Compound & Symmetry & System & Functional & Remark & Sb 3d binding energy minus that of antimony substituting for germanium in charge state +1 [eV] \\
\hline
diamond-cubic Ge & Fd-3m, no. 227 & pair made of substitutional Sb and substitutional B, at the measured lattice, charge 0, atom: Sb with 1 B at 2.33 Å and 3 Ge at 2.65 Å, part of the defect & HSE06 ΔSCF on r2SCAN geometries & such values missed their lab check, which had only other elements; one k-point can split like atoms by about 0.3 eV & -0.24 \\